hybrid DFT (HSE06) run on SnInSbTe4 [#160], free-standing 2D crystal, 2-layer slab (remark: doubtful) finished: conduction band minimum below the vacuum level = 5.2 eV
HSE12s run on intermetallic UNi2In [#225] finished: density of states within about 0.2 eV of the Fermi energy = 0.805 states/eV per atom, average Fermi velocity = 3.522 10⁵ m/s
hybrid DFT (HSE06) run on HgZn2SSe2 [#119], (1 0 0) surface plane, film 8.0 angstroms in thickness finished: E_surf = 0.3 J m-2
DFT (PBEsol) run on intermetallic Fe3Ir, slab cut parallel to the (100) plane, thickness ≈ 8 Å, indexed as {0001} in the underlying hexagonal cell, Ru substituted for the outermost Fe finished: magnetic moment = 0.2 μB per atom